Calculated properties

Calculations on C10H10Fe in P21/c (under 1 GPa pressure) with r2SCAN+D3(BJ) yield a unit-cell parameter a of 5.526 Å, a cell parameter along the b axis of 7.863 Å, a unit cell dimension c of 9.637 Å, a density ρ of 1.784 g/cm^3, a mean nearest-neighbor separation of 1.123 Å and a min. Fe–1NN distance of 2.026 Å. With HSE06, we obtain for MoS8Ti2W in Pmm2 (remark: doubtful: it includes the strain energy of another functional's geometry) a heat of formation of -1.07 eV atom⁻¹. With SevenNet-0 (machine-learned potential), we obtain for Cs2IN3 in P4/mbm a bulk modulus of 9 GPa. With MACE-MPA-0 (machine-learned potential), we obtain for Co2MnNi9 in I4/mmm (I4/mmm ordering, 67% unlike pairs) a bulk modulus of 205 GPa.